Simulation summary

At the GGA-PBEsol level, Cd replacing Zn (next to 4 S) in Mg₂Zn₂S₃Se (R3m, #160) (1 in 8) shows a substitution energy of 0.3 eV.

At the GGA-PBEsol level, Sb replacing S in zinc blende HgS (1 in 16) shows a substitution energy of 1.4 eV.